First-principles data

A selenium atom occupying an oxygen lattice site in m-O2Zr (charge +1, spin 1/2, on the O site with 3 Zr at a mean 2.09 Å, about C1 symmetry, nucleus: Zr with 6 O at 2.03 to 2.25 Å and 1 Se at 2.95 Å, 2.95 Å from the atom with the most spin) was studied in r²SCAN on HSE06 geometries (remark: this charge is never the stable one; the isotropic part is numerically unsure by about 3 MHz; the isotropic part lacks core polarization; in a test radical the isotropic part was over 25% off the all-electron value), where its isotropic ⁹¹Zr hyperfine coupling a equals -5.38 MHz. Within r²SCAN on HSE06 geometries, an aluminum–aluminum defect pair (Al_Hf–Al_Zr) in ordered Hf0.5Zr0.5O2 (Pc, No. 7) (polar orthorhombic phase, Hf and Zr in alternate (001) planes, charge -1, spin 1/2, about C1 symmetry, nucleus: Zr with 7 O at 2.01 to 2.40 Å, 2.4 Å from the atom with the most spin) (remark: this charge is never the stable one; the isotropic part is numerically unsure by about 3 MHz; the isotropic part lacks core polarization; in a test radical the isotropic part was over 25% off the all-electron value) is found to have an isotropic ⁹¹Zr hyperfine coupling a of 4.97 MHz.